Simulation summary

crystal  symmetry  case  theory  remark  result
TaZrHfSe6  No. 156  (0001)-plane biaxial strain: -0.5%  r²SCAN+D3(BJ)  -  density of states within about 0.2 eV of the Fermi level 0.300 states/eV per atom; energy relative to the unstrained cell 0.600 meV/atom; mean in-plane stress, positive in tension -0.772 GPa
CoMoTa  No. 156  -  DFT (r2SCAN)  -  magnetic moment 0.50 μB per atom
Hf5TeS3  Cm  -  PET-MAD-S 1.6 (machine-learned potential)  -  bulk modulus 93 GPa
CoC4N2H4Br2  No. 65  constrained to the CoC4N2H4Cl2 lattice  HISS  -  magnetic moment 0.08 μB per atom
Pt5Al  Cmmm  -  PET-OMat-S (machine-learned potential)  -  formation energy -0.47 eV per atom
ordered K1.5Rb1.5H2F  No. 5  -  HISS  -  computed smallest direct gap 5.245 eV; hole mass (harmonic mean over directions) 1.517 m_e
PdLa4O7  No. 12  -4.5% axial strain along [100] at fixed cross-section  hybrid DFT (HSE06)  -  computed band gap 2.19 eV
Cd3Mg3S4Se2  No. 156  (0001)-plane biaxial strain: +3%  DFT-PBEsol  -  volume 25.5 Å³ per atom
V2Sc  No. 191  (0001)-plane biaxial strain: +1%  DFT (r2SCAN)  -  density of states within about 0.2 eV of the Fermi level 0.804 states/eV per atom; mean Fermi velocity 3.217 10⁵ m/s; energy relative to the unstrained cell 2.590 meV/atom; mean in-plane stress, positive in tension 2.481 GPa
BiSF  P63mc  -  HSE06+D3(BJ)  -  formation energy -1.31 eV per atom
GeSi5  C222  -  PBEsol0  -  computed band gap 1.58 eV
Ti4PdCu  P4/mmm  -  optB88-vdW  doubtful: it includes the strain energy of another functional's geometry  formation energy -0.29 eV per atom